Simulation summary

Calculations on MoCl5 adsorbed on a full inhibitor layer of benzoic acid (bound by PhCOOH + NH2* → C7H5O2* + NH3; 4.3 per nm²) on amorphous Si$_3$N$_4$ with 4.3×10¹⁴ cm⁻² NH$_2$ and 4.3×10¹⁴ cm⁻² NH (supercell area of 1.16 nm²) with transition-state theory on r2SCAN+rVV10 (remark: not checked against measurements; one patch of a glass that a learned potential made; the slab has a lower form; with estimated vibrations) yield an Arrhenius activation energy of molecular desorption at 400 °C of 0.52 eV, a log10 of the desorption prefactor of the molecularly adsorbed species in s⁻¹ at 400 °C of 16.5, a log10 k$_{des}$ (k$_{des}$ in s⁻¹) for desorption of the intact molecule at 250 °C of 11.5 and a log10 k$_{des}$ (k$_{des}$ in s⁻¹) for desorption of the intact molecule at 400 °C of 12.7.
Calculations on methoxo(methyl)bis(methylcyclopentadienyl)hafnium adsorbed on a full inhibitor layer of pyridine (bound by pyridine → C5H4N* + ½ H2; 4.7 per nm²), less one molecule per cell, on clean (111) surface of copper (supercell area of 1.48 nm²) with transition-state theory on optB88-vdW//r2SCAN+rVV10 (remark: not checked against measurements; with estimated vibrations) yield an Arrhenius activation energy of molecular desorption at 250 °C of 1.11 eV, a log10 k$_{des}$ (k$_{des}$ in s⁻¹) for desorption of the intact molecule at 150 °C of 5.5, a log10 k$_{des}$ (k$_{des}$ in s⁻¹) for desorption of the intact molecule at 250 °C of 8.1 and a log10 k$_{des}$ (k$_{des}$ in s⁻¹) for desorption of the intact molecule at 350 °C of 9.8.
Calculations on bis(ethylcyclopentadienyl)ruthenium adsorbed on a full inhibitor layer of benzoic acid (bound by PhCOOH + OH* → C7H5O2* + H2O; 0.7 per nm²) on methyl-functionalized amorphous SiO$_2$ (model of SiOCH) with 2.8 Si-CH$_3$/nm² and 1.4 OH/nm² (supercell area of 1.45 nm²) with transition-state theory on r2SCAN+rVV10 (remark: not checked against measurements; one patch of a glass that a learned potential made; the slab may have a lower form; with estimated vibrations) yield an Arrhenius activation energy of molecular desorption at 250 °C of 0.68 eV, a log10 of the desorption prefactor of the molecularly adsorbed species in s⁻¹ at 250 °C of 18.2, a log10 k$_{des}$ (k$_{des}$ in s⁻¹) for desorption of the intact molecule at 150 °C of 10.1, a log10 k$_{des}$ (k$_{des}$ in s⁻¹) for desorption of the intact molecule at 250 °C of 11.7 and a log10 k$_{des}$ (k$_{des}$ in s⁻¹) for desorption of the intact molecule at 350 °C of 12.7.
With transition-state theory on optB88-vdW//r2SCAN+rVV10, we obtain for pentakis(dimethylamido)tantalum adsorbed on a full inhibitor layer of aniline (bound by aniline → C6H6N* + ½ H2; 1.9 per nm²) on clean (0001) surface of ruthenium (supercell area of 1.57 nm²) (remark: not checked against measurements; with estimated vibrations) an Arrhenius activation energy of molecular desorption at 250 °C of 1.12 eV, a log10 k$_{des}$ (k$_{des}$ in s⁻¹) for desorption of the intact molecule at 150 °C of 6.3, a log10 k$_{des}$ (k$_{des}$ in s⁻¹) for desorption of the intact molecule at 250 °C of 8.8 and a log10 k$_{des}$ (k$_{des}$ in s⁻¹) for desorption of the intact molecule at 350 °C of 10.6.
With transition-state theory on optB88-vdW//r2SCAN+rVV10, we obtain for MoO2Cl2 adsorbed on a full inhibitor layer of butyltrihydroxysilane (bound by Si(nBu)(OH)3 + OH* → SiC4H11O3* + H2O; 3.6 per nm²), less one molecule per cell, on amorphous Al2O3 with 7.2 OH per nm² (1.11 nm² cell) (remark: not checked against measurements; one patch of a glass that a learned potential made; the reference layer relaxed to a lower form; the slab has a lower form; with estimated vibrations) an Arrhenius activation energy of molecular desorption at 400 °C of 0.94 eV, a log10 k$_{des}$ (k$_{des}$ in s⁻¹) for desorption of the intact molecule at 250 °C of 8.2, a log10 k$_{des}$ (k$_{des}$ in s⁻¹) for desorption of the intact molecule at 400 °C of 10.3 and a log10 k$_{des}$ (k$_{des}$ in s⁻¹) for desorption of the intact molecule at 550 °C of 11.5.
With transition-state theory on optB88-vdW//r2SCAN+rVV10, we obtain for bis(tert-butylimido)bis(dimethylamido)molybdenum adsorbed on a full inhibitor layer of 3-hexyne (bound by hexyne → C6H9* + ½ H2; 3.4 per nm²), less one molecule per cell, on bare W(110) (1.48 nm² cell) (remark: not checked against measurements; with estimated vibrations) an Arrhenius activation energy of molecular desorption at 250 °C of 1.04 eV, a log10 k$_{des}$ (k$_{des}$ in s⁻¹) for desorption of the intact molecule at 150 °C of 7.3, a log10 k$_{des}$ (k$_{des}$ in s⁻¹) for desorption of the intact molecule at 250 °C of 9.7 and a log10 k$_{des}$ (k$_{des}$ in s⁻¹) for desorption of the intact molecule at 350 °C of 11.3.
Calculations on (tert-butyl)(dimethylamino)dimethylsilane adsorbed on clean TiN(100) (supercell area of 1.16 nm²) with transition-state theory on optB88-vdW//r2SCAN+rVV10 (remark: not checked against measurements) yield an Arrhenius activation energy of molecular desorption at 250 °C of 0.95 eV, a log10 k$_{des}$ (k$_{des}$ in s⁻¹) for desorption of the intact molecule at 150 °C of 8.2, a log10 k$_{des}$ (k$_{des}$ in s⁻¹) for desorption of the intact molecule at 250 °C of 10.4, a log10 k$_{des}$ (k$_{des}$ in s⁻¹) for desorption of the intact molecule at 350 °C of 11.9 and a log10 k$_{des}$ (k$_{des}$ in s⁻¹) for desorption of the intact molecule at 450 °C of 12.9.
Calculations on H2O adsorbed on a full inhibitor layer of butylphosphonic acid (bound by BuPO3H2 + OH* → PC4H10O3* + H2O; 3.3 per nm²) on amorphous HfO$_2$ with 6.7 OH/nm² (supercell area of 1.19 nm²) with transition-state theory on optB88-vdW//r2SCAN+rVV10 (remark: r2SCAN+rVV10 missed its lab check on layers' densities and losses; includes a rearrangement of the surface; one patch of a glass that a learned potential made) yield an Arrhenius activation energy of molecular desorption at 250 °C of 0.73 eV, a log10 k$_{des}$ (k$_{des}$ in s⁻¹) for desorption of the intact molecule at 150 °C of 8.4, a log10 k$_{des}$ (k$_{des}$ in s⁻¹) for desorption of the intact molecule at 250 °C of 10.1, a log10 k$_{des}$ (k$_{des}$ in s⁻¹) for desorption of the intact molecule at 350 °C of 11.2 and a log10 k$_{des}$ (k$_{des}$ in s⁻¹) for desorption of the intact molecule at 450 °C of 12.0.